Simulation summary

Formula  Symmetry  Case  Functional  Calculated band gap [eV]
AuI (gold monoiodide)  C2/m  2D form, 4L  sX-LDA  2.28
Ca4Ru4B3C  I4mm  -  SCAN  0.00
Li3YAs2  -  thin (10-10)-oriented layer, about 11 Å thick, orientation given in the ordered crystal's axes, with indium in place of the outermost lithium  HSE  0.00
BaIrGa2  R-3m  (11-20) slab, 12.8 Å thin film  HISS  0.00